DFT results

At the optB88-vdW//rev-vdW-DF2 level, the reaction cyclo[C(CH2CH3)CH2CH2CH2CH]* → cyclo[C(CH2CH3)CH2CH2CHCH]* + H* on Ru(0001) (remark: not checked against measurements) shows a ΔE of reaction with adsorbates at infinite separation of -0.40 eV. At the HSE06-D3(BJ)//r²SCAN+rVV10 level, the reaction Si-H* + Hf(NEtMe)4 → Si-NEtMe* + HfH(NEtMe)3 (Hf(NEtMe)4 = tetrakis(ethylmethylamido)hafnium) on Si(100)-(2×1), with one H on each dimer atom (1.18 nm² cell) (remark: not checked against measurements) shows a ΔE_rxn (separated reactants → adsorbed products) of -0.70 eV, a net reaction energy with reactants and products at infinite separation of 0.31 eV and a desorption energy of the gaseous by-product of 1.01 eV. According to r²SCAN+rVV10, the etch step *MoF3 + *F → MoF4(g) (the Mo is an adatom, and takes F from the terrace) on (110) surface of molybdenum carrying 0.9 F per nm² on the terrace (1.12 nm^2 surface supercell) (remark: not checked against measurements; a structure isn't fully relaxed) has an E_rxn to the adsorbed product (lowest-energy configuration found) of -0.34 eV. According to optB88-vdW//rev-vdW-DF2, the reaction CH3CH2C* → CH3CHC* + H* on Rh(211) (remark: not checked against measurements) has a ΔE of reaction with adsorbates at infinite separation of 0.00 eV. According to rev-vdW-DF2//r²SCAN+rVV10, the reaction PhPO3H2 → C6H6O3P* + H* (by O-H scission; PhPO3H2 = phenylphosphonic acid) on pristine W(110) (simulation cell cross-section 1.13 nm²) (remark: not checked against measurements) has a reaction energy with the products still adsorbed and the surface annealed, referenced to the separated reactants of -5.60 eV. According to ωB97M-V//r²SCAN+rVV10 with a CCSD(T) cluster correction, the etch step (*N)2(*NH)Si(NH2) + HBr(g) → (*N)2(*NH)SiBr + NH3(g) (HBr replacing NH2) on NH2/NH-terminated β-Si3N4(0001) (6.0 and 6.0 nm⁻², respectively) (1.50 nm^2 surface supercell) (remark: not checked against measurements) has a reaction energy ΔE = E(separated products) − E(separated reactants) of -0.40 eV, an energy of reaction from the isolated reactants to the adsorbed products, without desorption of -0.67 eV and a product desorption energy of 0.27 eV. According to rev-vdW-DF2//r²SCAN+rVV10, the reaction HfCl4 → HfCl3* + Cl* at a full inhibitor layer of (dimethylamino)trimethylsilane (bound by SiMe3(NMe2) → SiC5H14N* + ½ H2; 1.8 per nm²), less one molecule per cell, on pristine Pt(111) (simulation cell cross-section 1.67 nm²) (remark: not checked against measurements) has a ΔE_rxn (separated reactants → adsorbed products) of -1.84 eV. At the optB88-vdW//rev-vdW-DF2 level, the formation of MoF4* and NH3* from Mo(NH3)F4* on the Mo/N-terminated (001) facet of β-phase Mo2N (remark: this method puts whole depositions too far uphill; the program warned about an electronic state) shows a ΔE of reaction with adsorbates at infinite separation of -0.07 eV. At the r²SCAN+rVV10 level, the reaction O-SiH2(NEt2)* + O → O-SiH(NEt2)* + OH (hydrogen abstraction by a radical; following O-H* + SiH2(NEt2)2 → O-SiH2(NEt2)* + HNEt2; the grafted Si is bonded to one O of the surface) on α-cristobalite SiO2(101) with 4.9 single silanols per nm² (1.63 nm² cell) (remark: not checked against measurements; the path was followed in a higher electronic state) shows an energy of reaction from isolated reactants to adsorbed products, before any product desorbs of -6.56 eV and a desorption energy of the gaseous product of 5.98 eV. According to RPBE//rev-vdW-DF2, the reaction IrCl(CO)3* + H* → Ir(CO)3* + HCl* on Ir(111) (remark: this method puts whole depositions too far uphill) has a ΔE of reaction with adsorbates at infinite separation of 0.60 eV. According to RPBE//rev-vdW-DF2, the reaction of Al(CH3CH(CH2)CH3)3Br* with ScBr2* to give Al(CH3CH(CH2)CH3)2Br* and Sc(CH3CH(CH2)CH3)Br2* on the Al/Sc-terminated (111) surface of Al3Sc (remark: this method puts whole depositions too far uphill) has a ΔE of reaction with adsorbates at infinite separation of -0.82 eV. At the RPBE//rev-vdW-DF2 level, BCl* → B* + Cl* on Cu(111) (remark: not checked against measurements) shows a ΔE of reaction with adsorbates at infinite separation of 1.37 eV. At the optB88-vdW//rev-vdW-DF2 level, the CHCN* fragmentation step giving CH* + CN* on an Ni(111) slab (remark: not checked against measurements) shows a ΔE of reaction with adsorbates at infinite separation of -0.27 eV. According to rev-vdW-DF2, CH2C(O)CHC(CH)O(ads) → CH2C(O)CHC(C)O(ads) + H(ads) on the Co(0001) surface (remark: not checked against measurements) has a ΔE of reaction with adsorbates at infinite separation of 0.07 eV. According to RPBE//r²SCAN+rVV10, the reaction SiCl2(g) → SiCl2* (addition to dangling bonds; the Si atom bridges the two sites) at two neighbouring atoms of a step's edge (bare C and bare C) on otherwise hydrogen-terminated 4H-SiC(0001) surface with steps one bilayer high (periodic surface cell, 2.62 nm²) (remark: not checked against measurements; other bonds change too) has an E_rxn (product vs. separated reactants) of -1.68 eV. At the r²SCAN+rVV10 level, the reaction Si-O + H2O → Si-OH + H-O of one molecule with one Si-O bond in amorphous Si4O5N2 (at one 1.61 Å bond picked as typical, with the attacked Si bonded to 3 O and 1 N, and the leaving O to 2 Si at an angle of 149° to the bond) (remark: this method missed its lab check on reaction energies; a learned potential made the glass; other bonds change too) shows an overall reaction energy from the free gas molecule and guest-free glass to the product (negative if downhill) of 1.09 eV. According to rev-vdW-DF2, the reaction CH2CHC* → CHCHC* + H* on Al-terminated Al3Ti(110) (remark: not checked against measurements) has a ΔE of reaction with adsorbates at infinite separation of 0.22 eV. At the rev-vdW-DF2 level, the reaction Ta(N(CH3)2)(NH2)* → Ta(N(CH3)2)* + NH2* on N-terminated ε-TaN(10-11) (remark: this method puts whole depositions too far uphill) shows a ΔE of reaction with adsorbates at infinite separation of -0.02 eV. At the r²SCAN+rVV10//rev-vdW-DF2 level, *AlH(CH3)2I → *Al(CH3)2I + *H on Al3Ta(110) (Al-terminated) (remark: this method puts whole depositions too far uphill) shows a ΔE of reaction with adsorbates at infinite separation of -0.10 eV. According to RPBE//rev-vdW-DF2, the reaction of adsorbed IrF2 with adsorbed H to give adsorbed IrF and HF on silicon-terminated IrSi(011) (lattice constants b < a < c) (remark: this method puts whole depositions too far uphill) has a ΔE of reaction with adsorbates at infinite separation of -0.28 eV. At the r²SCAN+rVV10 level, the reaction B-O + NH3 → B-NH2 + H-O of one molecule with one B-O bond in borosilicate glass with four B to 15 Si (modelled as Si30B8O72) (at one 1.36 Å bond picked for a low transition state, with the attacked B bonded to 3 O, and the leaving O to 1 B and 1 Si at an angle of 141° to the bond) (remark: this method missed its lab check on reaction energies; the glass is a bond-switching model) shows an overall reaction energy from the free gas molecule and guest-free glass to the product (negative if downhill) of -0.34 eV. According to HSE06-D3(BJ)//r²SCAN+rVV10, the reaction O-H* + ZrCl4 → O-ZrCl3* + HCl (first ligand exchange) on hydroxylated α-Al2O3 substrate, (0001) face, bridging OH site density 15.3 nm⁻² (periodic surface cell, 1.37 nm²) (remark: not checked against measurements; other bonds change too) has a net reaction energy including product desorption, from separated reactants to separated products of -1.97 eV, an energy of reaction from isolated reactants to adsorbed products, before any product desorbs of -2.68 eV and a desorption energy of the gaseous product of 0.71 eV. At the r²SCAN+rVV10//rev-vdW-DF2 level, the surface dissociation step CH2OH* + * → HCHO* + H* on Al/Co-terminated CoAl(110) (remark: not checked against measurements; the slab's lower magnetic state isn't used) shows a ΔE of reaction with adsorbates at infinite separation of -1.13 eV. At the r²SCAN+rVV10//rev-vdW-DF2 level, Ti(NH2)I2* dissociation into TiI2* and NH2* on the N/Ti-terminated TiN(100) surface (remark: this method puts whole depositions too far uphill) shows a ΔE of reaction with adsorbates at infinite separation of 1.31 eV.